Computed values

When recoil-free γ-ray resonance absorption by iridium-193 in La₂Ir₃CuSi₄ in P4̄m2, tetragonal is calculated with r2SCAN meta-GGA, the average Mössbauer isomer shift (IS) referenced to iridium metal is 0.99 mm/s.
We ran r2SCAN meta-GGA on MgPd₃Au₂ in Cmmm, orthorhombic and found that its interband ε2 averaged over 800–2500 nm is 31.
When TlSrNpBr₆ in P3̄1c, trigonal is calculated with r2SCAN+rVV10 shifted to the HSE06 gap, the index of refraction at 589 nm for light polarized perpendicular to the c-axis is 1.82 and the refractive index for 589 nm light polarised parallel to the c-axis is 1.79.
When CaCu₂ in Imma, orthorhombic is calculated with r2SCAN meta-GGA, the volume is 18.2 Å³ per atom.
We ran r2SCAN+rVV10 on SrPtSb in P6̄m2, hexagonal and found that its elastic constant C11 is 153 GPa, its elastic constant C12 is 98.6 GPa, its elastic constant C13 is 40.4 GPa, its elastic constant C33 is 65.5 GPa and its elastic constant C44 is 29.6 GPa.
We ran r2SCAN+rVV10 on CsTl₄Cl₅ in Immm, orthorhombic and found that its average partial charge on cesium by Bader partitioning is 0.85 e, its average partial charge on thallium by Bader partitioning is 0.73 e and its average partial charge on chlorine by Bader partitioning is -0.75 e.
When BaSrMnZn₂As₂O₂ in I4mm, tetragonal is calculated with r2SCAN meta-GGA, the volume is 18.5 Å³ per atom.
We ran r2SCAN shifted to the HSE06 gap on Sr5(BO3)3Cl in C2221 and found that its static index of refraction (electronic only) is 1.69, its high-frequency dielectric constant ε∞ is 2.87, its n(589 nm) is 1.71, its long-wavelength birefringence is 0.011, its 589 nm birefringence is 0.011 and its Abbe number Vd is 61.
We ran r2SCAN+SOC on Ba₂TeBr₂ in P3̄m1, trigonal and found that its r2SCAN gap with SOC is 3.04 eV.
When Cs₂KAsBr₆ in Fm3̄m, cubic is calculated with r2SCAN+rVV10, the volume is 36.7 Å³ per atom.
When Sb₂CNS₃F₁₁ in P1̄, triclinic is calculated with r2SCAN+rVV10, the nearest-neighbour bond length d(C–N) is 1.29 Å, the nearest-neighbour bond length d(N–S) is 1.59 Å, the nearest-neighbour bond length d(C–S) is 1.76 Å, the nearest-neighbour bond length d(Sb–F) is 1.87 Å and the S–S nearest-neighbor distance is 2.03 Å.
When C12H8Cl2MnN4 in P21/c is calculated with r2SCAN+rVV10, the spacing between the uppermost valence band and the next one of like spin is 0.00 eV.
We ran r2SCAN meta-GGA on NbNi₄Pd in F4̄3m, cubic (remark: metallic, and in good metals electrons carry most of the heat) and found that its Pugh ratio (K/G) is 2.02, its speed of longitudinal sound waves is 6.24 km s⁻¹, its shear wave velocity is 3.40 km s⁻¹, its Debye sound velocity vD is 3.80 km s⁻¹, its characteristic Debye temperature Θ is 492 K and its theoretical minimum κL is 1.4 W/m-K.
When FeCoSn₄ in I422, tetragonal is calculated with r2SCAN meta-GGA, the max. atomic-sphere spin moment ms is 2.53 Bohr magnetons.
We ran HSE06 hybrid DFT on K₂Fe₂NpO₆ in Cm, monoclinic and found that its calculated min. direct gap is 2.08 eV.
We ran r2SCAN meta-GGA on Sc₄Pd₂PtAu in R3̄m, rhombohedral and found that its heat of formation is -1.01 eV/atom.
We ran r2SCAN+rVV10 on MgAl2Te2Se2 in P1 and found that its ΔE(VB1–VB2) is 0.19 eV.
When Sr₁₂Pd₆In in Im3̄, cubic is calculated with r2SCAN meta-GGA, the average volume of strontium atoms by Bader partitioning is 26.3 Å^3, the average volume of palladium atoms by Bader partitioning is 40.2 Å^3 and the average volume of indium atoms by Bader partitioning is 77.1 Å^3.
We ran r2SCAN+rVV10 on C₁₁H₁₁N₃S₂ in P1̄, triclinic and found that its Pugh ratio (K/G) is 2.24, its speed of longitudinal sound waves is 3.69 km s⁻¹, its shear wave velocity is 1.96 km s⁻¹, its Debye sound velocity vD is 2.19 km s⁻¹, its characteristic Debye temperature Θ is 301 K and its theoretical minimum κL is 0.90 W/m-K.
When NbVO₅ in P2₁/c, monoclinic is calculated with r2SCAN meta-GGA, the electron effective mass mn* (density of states) is 0.86 m0, the electron effective density of states (Nc) at 300 K is 2e+19 per cm³, the energy of the next conduction band above the lowest one is 0.03 eV, the hole effective mass mp* is 3.8 m0, the hole DOS effective mass is 5.1 m0 and the valence-band effective DOS at 300 K is 2.9e+20 per cm³.
We ran r2SCAN meta-GGA on Li₂NbF₆ in P3̄1m, trigonal and found that its max. atomic-sphere spin moment ms is 0.50 Bohr magnetons.
We ran r2SCAN meta-GGA on ordered SrMg₀.₅Zn₀.₅Au in Ibam, orthorhombic and found that its heat of formation is -0.60 eV/atom.
We ran r2SCAN meta-GGA on ZrPdCu in I4mm (remark: metallic, and in good metals electrons carry most of the heat) and found that its Pugh ratio (K/G) is 2.82, its speed of longitudinal sound waves is 5.03 km s⁻¹, its shear wave velocity is 2.47 km s⁻¹, its Debye sound velocity vD is 2.77 km s⁻¹, its characteristic Debye temperature Θ is 326 K and its theoretical minimum κL is 0.86 W/m-K.
When sodium lanthanum disulfide in R3̄m, rhombohedral is calculated with r2SCAN+SOC, the r2SCAN gap with SOC is 2.87 eV.